Computed values

With hybrid DFT (HSE06), we obtain for a CaYCuTe3(010) slab (P21/m, no. 11) (t_film = 8.4 Å) a computed Eg^dir of 2.099 eV.

With DFT (r2SCAN), we obtain for In3Se2S2 (C2/m, no. 12) a shortest interatomic distance d_min of 2.661 Å.

Calculations on a Rb2Cd2SSe2(110) slab (C2/m, no. 12) (t_film = 4.1 Å) with hybrid DFT (HSE06) yield a computed bandgap energy of 2.96 eV.

Calculations on a Zr2Co2Al(010) slab (Immm, no. 71) (t_film = 13.0 Å) with DFT (r2SCAN) yield a surface formation energy of 2.19 J/m^2.

Calculations on WSSe (Pmma, no. 51) with PET-OMat-S (machine-learned potential) (remark: doubtful: it includes the strain energy of another functional's geometry) yield a heat of formation of -0.67 eV atom⁻¹.

With hybrid DFT (HSE06), we obtain for the (110) surface of Y5Ru4Ga (P4/mmm) (9.6 Å film) (remark: doubtful: it includes the strain energy of another functional's geometry) a surface formation energy of 1.59 J/m^2.

With GAM, we obtain for a Pb3Sn2S3Se2(110) slab (I4mm, no. 107) (t_film = 5.9 Å) a computed Eg^dir of 1.555 eV.

Calculations on a neutral Sn interstitial in Rh4Sn3Sb (Pm) (32-atom cell, from the pure elements) with r²SCAN+SOC (remark: doubtful: it includes the strain energy of another functional's geometry) yield a formation energy of 3.02 eV.